Calculated properties

Calculations on the vacancy–germanium complex (V_C–Ge_Si) in 4H-silicon carbide (4H polytype, charge +1, spin 1/2, on the hexagonal site of Si and the quasi-cubic site of C, about Cs symmetry, nucleus: C with 3 Si at 1.87 to 1.88 Å and 1 Ge at 1.95 Å, 3.75 Å from the atom with the most spin, mean of 2 alike) with HSE06 hybrid DFT yield an A(¹³C) principal value (smallest in magnitude) of 19.0 MHz, a middle principal component of the carbon-13 HFC tensor (ordered by magnitude) of 19.2 MHz, an A(¹³C) principal value (largest in magnitude) of 31.1 MHz and a part of the ¹³C hyperfine constant a_iso due to core-electron spin polarization of -3.89 MHz.